First-principles data

* Al2Ge2O7 in Fd-3m, cubic: PBEsol effective mass of electrons 0.27 m₀
* Fe-Pt-Ni compound Fe2PtNi in I4/mmm, tetragonal, Al substituting for Fe, 1 in 16: PBEsol cell parameter a 3.641 Å, unit cell dimension c 7.338 Å, ⟨d⟩ from the doped site to its 12 NNs 2.606 Å, volume change per atom 0.280 %
* La-Ru-Ga compound LaRu2Ga2 in I4/mmm, tetragonal, Pd substituting for Ru, 1 in 10: PET-MAD-S 1.6 (machine-learned potential) energy of substitution -1.29 eV
* SiO2 in P6_322, hexagonal, H substituting for O (site 1 of 2), 1 in 24: HSE06 cell parameter a 5.093 Å, unit cell dimension c 8.665 Å, ⟨d⟩ from the doped site to its 2 NNs 1.781 Å, volume change per atom 1.338 %
* barium copper aluminum silicide (BaCuAlSi2) in I-4m2, tetragonal, (100) face, 8.7 Å film: optB86b-vdW density of states N(E) averaged over approximately EF ± 0.2 eV 0.345 states/eV per atom
* tin germanide (SnGe11) in Pm, monoclinic, Al substituting for Ge (site 1 of 11), 1 in 44: HSE12s density of states N(E) averaged over approximately EF ± 0.4 eV 0.101 states/eV per atom
* Hf-Ti-Pd compound HfTi3Pd2 in P4mm, tetragonal, neutral Hf on the Ti site (site 1 of 3), 24-atom cell: MS-B86bl density of states N(E) averaged over approximately EF ± 0.4 eV 0.700 states/eV per atom
* Sr4P2ClBr in P2/m, neutral Li interstitial, 32-atom cell: PBEsol (remark: doubtful) net magnetic moment of the simulation cell (spin only) 0.343 μ_B, largest local spin magnetic moment μ_spin 0.012 μ_B
* MgZn5B2N6 in I4/mmm, tetragonal: HSE06 density of states N(E) averaged over approximately EF ± 0.4 eV 0.017 states/eV per atom
* rubidium lithium cadmium sulfide (RbLiCdS2) in C2/m, monoclinic, neutral vacant Li site, 30-atom cell: r2SCAN mean radial shift ⟨Δr⟩ of the defect's first neighbours (negative if inward) 0.133 Å, maximum host-atom displacement Δr_max 0.303 Å
* titanium tantalum aluminum carbide (Ti3TaAl2C2) in P3m1, trigonal: r2SCAN density of states N(E) averaged over approximately EF ± 0.4 eV 0.352 states/eV per atom
* Zr4In2N in I41/amd, (101) surface, 8.7 Å film: r2SCAN density of states N(E) averaged over approximately EF ± 0.2 eV 0.844 states/eV per atom
* Mg-Rh-In compound Mg12RhIn3 in P4/mmm, tetragonal, Tl substituting for In (site 2 of 2), 1 in 6: optPBE-vdW (remark: doubtful: it includes the strain energy of another functional's geometry) energy of substitution 0.19 eV
* titanium tin sulfide (TiSn3S8) in P3m1, trigonal, As substituting for S (site 6 of 8), 1 in 24: r2SCAN+D3(BJ) (remark: doubtful: the moment doesn't fit the electron count, so bands are partly filled on this k-mesh) computed largest energy gap near the Fermi level 0.327 eV, computed HOMO-LUMO energy gap ΔEHL 0.000 eV
* Ag3AuS2 in Ibam, (010) surface, 6.3 Å film: r2SCAN+D3(BJ)-ATM EA 3.14 eV
* SnGeSi2O8 in P2, monoclinic, neutral vacant Si site (site 2 of 2), 24-atom cell, from the pure elements: HSE06 E_f 14.73 eV
* Hf2N2Se in Immm, orthorhombic: HSE06 E_f -1.75 eV/atom
* Pd-Cu-Ga compound Pd2Cu3Ga8 in Cmmm, orthorhombic, (010) face, 18.4 Å film: HSE06 computed E_gap 0.00 eV
* Ti-Ta-Ru-Al compound TiTa2Ru4Al in P4/mmm, tetragonal: HSEsol computed E_gap 0.00 eV
* Ti3AlCN in P-3m1, trigonal, neutral vacant N site, 48-atom cell, from the pure elements: PBEsol E_f 3.97 eV
* indium aluminum telluride (InAlTe3) in R3m, rhombohedral, Sn substituting for Al, 1 in 7: r2SCAN+SOC density of states N(E) averaged over approximately EF ± 0.4 eV 0.241 states/eV per atom
* huntite-type TmAl3B4O12: HSE06 (remark: doubtful) computed largest energy gap near the Fermi level 4.615 eV
* ruthenium bismuth antimonide (RuBiSb) in P2_1/c, monoclinic, (010) face, 6.8 Å film: AM05 EA 4.24 eV
* Sc8C3Se4O in R-3m, rhombohedral, neutral interstitial H atom, 32-atom cell, from the pure elements: r2SCAN E_f 0.39 eV